Calculated properties

## gaseous SrCl2⁻, doublet, anion of: strontium dichloride
ωB97X-D3(BJ) results
harmonic wavenumber (mode 1 of 3 in ascending order): 66 cm-1
harmonic wavenumber (mode 2 of 3 in ascending order): 248 cm-1
harmonic wavenumber (mode 3 of 3 in ascending order): 270 cm-1

## Si(100)-(2×1), with one H on each dimer atom, etch step (*Si)2(*SiH)Si(OH) + H2O(g) → (*Si)(*SiH)Si(OH)2 + *SiH (H2O breaking the Si-Si back bond), 1.18 nm² cell
transition-state theory on HSE06-D3(BJ)//r²SCAN+rVV10 results
remark: r2SCAN+rVV10 missed its lab check on barriers
log10 of the rate of crossing the barrier in s⁻¹ (from the gas at 1 Torr, per free site, 25 °C): -17.8
log10 of the rate of crossing the barrier in s⁻¹ (from the gas at 1 Torr, per free site, 250 °C): -9.5
log10 of the rate of crossing the barrier in s⁻¹ (from the gas at 1 Torr, per free site, 600 °C): -4.9
log10 of the rate constant of crossing the barrier in s⁻¹ (from the adsorbed state, 25 °C): -15.1
log10 of the rate constant of crossing the barrier in s⁻¹ (from the adsorbed state, 250 °C): -3.9
log10 of the rate constant of crossing the barrier in s⁻¹ (from the adsorbed state, 600 °C): 2.1

## Y-doped, O-deficient tetragonal ZrO2 (P42/nmc) with Y on 6.25% of cation sites and compensating vacancies on 1.56% of O sites, polar-phase (111) in-plane lattice, ε∥ = -1%, this phase in its lowest-energy epitaxial orientation, single quasirandom Zr30Y2O63 supercell
HSE06 on r²SCAN+rVV10 geometries results
remark: not checked against measurements
highest filled level relative to the polar Pca21 film's (aligned at the anions): -0.13 eV
lowest empty level relative to the polar Pca21 film's (aligned at the anions): 0.71 eV

## anatase titanium dioxide, (V_O–Al_Ti) defect complex, charge +2, spin 1/2, about C1 symmetry, nucleus: O with 3 Ti at 1.93 to 2.00 Å, 2.71 Å from the atom with the most spin
DFT-HSE06 results
remark: the defect's images may have set the spin's place
isotropic ¹⁷O hyperfine coupling a: -8.45 MHz
axial ¹⁷O hyperfine coupling b (A∥ = a + 2b): -6.32 MHz
quadrupole coupling eQVzz/h of ¹⁷O: -1.16 MHz
field-gradient asymmetry η: 0.80
net spin on the atom (in its Voronoi cell): 0.035 electrons
net s spin on the atom (in its PAW sphere): 0.001 electrons

## pseudomorphic Ta on Au(110)
r²SCAN+rVV10 results
biaxial misfit strain (positive if stretched) (against fcc (110) at the same volume per atom): -1.2 %

## surface dissociation step H2(ad) → 2 H(ad) on rhodium(111) with a pre-existing oxygen coverage of 11.9 atoms per nm², supercell area of 1.01 nm²
RPBE//rev-vdW-DF2 results
remark: not checked against measurements
reaction energy (each species adsorbed separately): -0.20 eV

## polar o-Hf0.5Zr0.5O2 with 6.25% of the cations replaced by Sb and 1.56% of the O sites left vacant as compensation, stress-free boundary conditions, one quasirandom Hf15Zr15Sb2O63 simulation cell, whole-cell polarization switching that swaps polar and spacer layers
DFT-PBEsol results
remark: the same calculation in r2SCAN+rVV10 missed its lab check; another path to the same state is lower; real films switch at far lower fields
intrinsic coercive field from the path's steepest slope (forward): 16.8 MV/cm
intrinsic coercive field from the path's steepest slope (backward): 13.3 MV/cm

## freestanding ZrO2 membrane with (001) faces and 4 cation layers, derived from the tetragonal P42/nmc polymorph, Miller indices referred to a 3.6 × 3.6 × 5.2 Å cell, clean surface
r²SCAN+rVV10 results
remark: this method missed its lab check
change from the bulk in the spacing between cation layers 1 and 2 (counted from the surface, mean of both faces): 1.9 %
change from the bulk in the spacing between cation layers 2 and 3 (counted from the surface, mean of both faces): 1.5 %

## Σ59 (7-13)[11-2] symmetric tilt grain boundary in CsCl-type RhAl
RPBE results
remark: not checked against measurements
grain boundary energy: 1.451 J/m²

## OH-terminated amorphous SiO2 (4.1 OH nm⁻²), reaction O-H* + HfCp(NMe2)3 → O-Hf(C5H5)(NMe2)2* + HNMe2 (HfCp(NMe2)3 = (cyclopentadienyl)tris(dimethylamido)hafnium) at a full inhibitor layer of HCOOH (bound by HCOOH + OH* → CHO2* + H2O; 4.1 per nm²), less one molecule per cell,, surface cell area 1.45 nm²
r²SCAN+rVV10 results
remark: not checked against measurements; from a constrained structure, not a true saddle; one patch of a glass that a learned potential made; other bonds change too; the slab has a lower form
transition-state energy (relative to the separated reactants): -1.71 eV
shift of the transition-state energy by the inhibitor (inhibited less uninhibited surface, each at its best site): -0.12 eV

## scission of CHNH2* into CHNH* and H* on γ-TiAl(110) terminated by Al
RPBE//rev-vdW-DF2 results
activation barrier from the adsorbed reactant: 1.01 eV

## InGaZnO4 quenched into the amorphous state at 270 K ps⁻¹, In atom (bonded to 6 O; 3.20 Å from the defect) at an O vacancy holding one H (charge +1; as H on metal; the missing O was bonded to 1 In and 2 Zn; nearest metals Zn at 1.8 Å, In at 2.2 Å, Zn at 2.3 Å, In at 2.8 Å and Ga at 3.1 Å)
DFT-r2SCAN results
remark: such values missed their lab check, which had only other elements; a learned potential made the glass; includes a lasting rearrangement of the glass
quadrupole coupling C_Q of ¹¹⁵In: -111 MHz
field-gradient asymmetry η: 0.79

## gas-phase dissociative ionization e⁻ + SnCl2(NEt2) → SnCl(NEt2)⁺ + Cl + 2 e⁻
B2GP-PLYP-D3(BJ)//ωB97X-D3(BJ) results
remark: not checked against measurements
thermochemical threshold energy at 0 K: 9.81 eV

## clean (110) surface of tungsten, tetrakis(tert-butoxo)hafnium adsorbed on a full inhibitor layer of butylphosphonic acid (bound by BuPO3H2 → PC4H10O3* + ½ H2; 5.4 per nm²), less one molecule per cell,, surface cell area 1.48 nm²
r²SCAN+rVV10 results
remark: the reference layer relaxed to a lower form
shortest distance from the molecule's Hf to an inhibitor's H: 3.32 Å
height of the precursor's Hf above the undisturbed layer's top heavy atom: 3.0 Å
net Bader charge of the adsorbed molecule: 0.02 e

## gaseous doublet CoH(NH2)Cl2
ωB97X-D3(BJ) results
remark: a species has a lower, rearranged form; a species is a high-lying doublet, not what would really form
dipole moment: 3.24 D

## reaction Co(acac)3(g) + 2 SiHCl3(g) + 13/2 H2(g) → CoSi2(s) + 2 CH2CO(g) + 5 C2H4(g) + CO(g) + 6 HCl(g) + 3 H2O(g), acac: acetylacetonate
rev-vdW-DF2 results
remark: this method missed its lab check, putting depositions too far uphill
electronic reaction energy: 9.33 eV
reaction free energy with each gas at 1 bar (200 °C): 3.01 eV
reaction free energy with each gas at 1 bar (300 °C): 1.70 eV
reaction free energy with each gas at 1 bar (400 °C): 0.41 eV

## amorphous ternary oxide containing indium and zinc in a mole ratio of 1 to 1, O atom (bonded to 3 In and 1 Zn; 3.01 Å from the defect) at an O vacancy (charge 0; the missing O was bonded to 1 In and 3 Zn; nearest metals Zn at 1.4 Å, Zn at 1.8 Å, Zn at 1.9 Å, In at 2.3 Å and Zn at 3.0 Å)
LAK on r²SCAN geometries results
remark: such values missed their lab check; a learned potential made the glass
quadrupole coupling C_Q of ¹⁷O: 2.21 MHz

## clean (0001) surface of ruthenium, tetrakis(tert-butoxo)hafnium adsorbed on a full inhibitor layer of ethanol (bound by EtOH → C2H5O* + ½ H2; 5.7 per nm²), less one molecule per cell,, surface cell area 1.57 nm²
rev-vdW-DF2//r²SCAN+rVV10 results
remark: not checked against measurements
molecular adsorption energy (negative if bound): -0.75 eV

## monoclinic P21/c ZrO2 with 18.8% cation-site Bi doping and 4.69% of O sites vacant for charge compensation, zero pressure, one Zr26Bi6O61 SQS
HSE06 on r²SCAN+rVV10 geometries results
remark: not checked against measurements; a more distorted form of the stress-free polar phase is lower
energy relative to the polar Pca21 phase: -5.8 meV per formula unit

## dissociation of RhCl2 into RhCl and Cl in the gas phase
PBE0-D3(BJ)//ωB97X-D3(BJ) results
remark: not checked against measurements
bond dissociation energy at 0 K: 3.22 eV

## S-doped puckered GeS monolayer, S on the Ge sublattice, free-standing
DFT-HSE06 results
remark: the same atoms are lower as another defect; such sites, shapes and spins missed their lab check
net spin moment (charge +2): 0.0 μB
net spin moment (charge +1): 1 μB
net spin moment (charge 0): 0.0 μB
net spin moment (charge -1): 1 μB
net spin moment (charge -2): 0.0 μB

## aqueous cleavage of the Si-O bond of SiF3-OSO2OH (a cluster model of SiO2 in sulfuric acid) by water, microsolvated by 3 additional waters, in pure water, associative channel
ωB97M-V/SMD//B3LYP-D4 results
remark: this method missed its lab check
gas-phase electronic part of the Gibbs energy barrier at 25 °C: 79.0 kJ/mol
continuum solvation part of the Gibbs energy barrier at 25 °C: -61.6 kJ/mol
zero-point part of the Gibbs energy barrier at 25 °C: -3.0 kJ/mol
thermal enthalpy part of the Gibbs energy barrier at 25 °C: -1.5 kJ/mol
entropic (-TΔS) part of the Gibbs energy barrier at 25 °C: 3.0 kJ/mol

## amorphous Si3N4 with 4.3 F and 4.3 NH per nm², reaction N-H* + SiMe3(NMe2) → N-SiMe3* + HNMe2 (SiMe3(NMe2) = (dimethylamino)trimethylsilane), 1.16 nm² cell
HSE06-D3(BJ)//r²SCAN+rVV10 results
remark: r2SCAN+rVV10 missed its lab check on barriers; its edge-sharing tetrahedra may be unusually reactive; one patch of a glass that a learned potential made; the slab has a lower form
activation barrier (from the adsorbed state): 1.16 eV
transition-state energy (relative to the separated reactants): 0.31 eV

## molybdenum in Im-3m, cubic, isolated [100] nanowire with a diameter of 1.01 nm, made, 16 atoms per unit cell
PBEsol + non-self-consistent spin-orbit coupling on rescaled r²SCAN geometries results
density of states at the Fermi level: 0.999 states/(eV atom)

## glassy SiO_x at x = 1.75 (Si40O70 structural model), reaction Si-O + H2O → Si-OH + H-O of one molecule with one Si-O bond, at one 1.64 Å bond picked for a low transition state and for a low product, with the attacked Si bonded to 3 O and 1 Si, and the leaving O to 2 Si at an angle of 139° to the bond, in the product
r²SCAN+rVV10 results
remark: the glass is a bond-switching model
distance from the attacked Si to the leaving O: 3.29 Å
distance from the attacked Si to the molecule's O: 1.64 Å
distance from the molecule's O to the transferred H: 1.79 Å
distance from the leaving O to the transferred H: 0.97 Å

## monoclinic hafnium oxide, Cu_Hf, charge +1, spin 1, about C1 symmetry, nucleus: Hf with 7 O at 2.06 to 2.17 Å, 4.44 Å from the atom with the most spin
DD-PBE0 on HSE06 geometries results
remark: a lower, rearranged state exists; the ground state is unsure
net spin on the atom (in its Voronoi cell): -0.017 electrons

## bond-breaking step that turns adsorbed CH3C(CH)OH into adsorbed CH3C(CH)O plus hydrogen adatom on Al/Co-terminated CoAl(110)
r²SCAN+rVV10//rev-vdW-DF2 results
remark: not checked against measurements; the slab's lower magnetic state isn't used
reaction energy (each species adsorbed separately): -0.66 eV

## slab model of the monoclinic Hf0.5Zr0.5O2 (100) surface (P21/c, free-standing, 6 cation layers), Hf/Zr alternating plane by plane, after adsorption of 2 HF per side per 27 Å² cell
r²SCAN+rVV10 results
remark: not checked against measurements; sensitive to the arrangement of H; the k-mesh can miss a band edge
ionisation energy (mean of both faces): 7.95 eV
electron affinity (mean of both faces): 3.52 eV
theoretical band gap (counting any surface states): 4.43 eV

## gaseous SiH(NEt2)2, name: bis(diethylamido)hydridosilicon
ωB97X-D3(BJ) results
zero-point energy: 7.874 eV

## aqueous equilibrium [SnCl3]⁻ + Cl⁻ ⇌ [SnCl4]²⁻
r²SCAN-D4/SMD//B3LYP-D4 with 12 explicit outer waters results
remark: the same calculation in ωB97M-V/SMD missed its lab check; the method's mean absolute error on like measurements is 1.9 log units; a species may have a lower form
log10 of the binding constant at 25 °C: -3.1

## Sc on Mo's site in free-standing monolayer 2H-MoS2
rev-vdW-DF2 results
remark: a further charge may be stable
most stable charge with Fermi level in mid gap: -1 e

## the gas-phase reaction FeCpMe(CO)2 → FeCp(CO)2 + Me
a collision-limit estimate on PBE0-D3(BJ) results
remark: not checked against measurements
log10 of an upper bound on the high-pressure rate constant in s⁻¹ (200 °C): 0.4
log10 of an upper bound on the high-pressure rate constant in s⁻¹ (300 °C): 3.6
log10 of an upper bound on the high-pressure rate constant in s⁻¹ (400 °C): 5.9